We ran r2SCAN+D3(BJ)-ATM on Al3GaS6 in No. 1 (remark: doubtful: it includes the strain energy of another functional's geometry) and found that its excess enthalpy over a mechanical mixture of Cc Ga2S3 and Cc Al2S3 is 1.669 meV per atom.